First-principles data

At the HSE06 level, the O vacancy (VO) in orthorhombic Zr$_3$O$_3$N$_2$ [Cmcm] (8f site at (0, 0.04, 0.12)) (remark: further charges may be stable) shows an ε(2+/+) − E$_v$ of 2.36 eV, an E$_c$ − ε(2+/+) of 1.72 eV, an ε(+/0) − E$_v$ of 2.92 eV and an E$_c$ − ε(+/0) of 1.16 eV. According to r2SCAN+rVV10 with HSE06 band edges, La on the Sr site (LaSr) in hexagonal ordered Ba$_{1.5}$Sr$_{1.5}$SbN [P6$_3$/mmc] has an ε(+/0) − E$_v$ of 1.34 eV and an E$_c$ − ε(+/0) of 0.01 eV.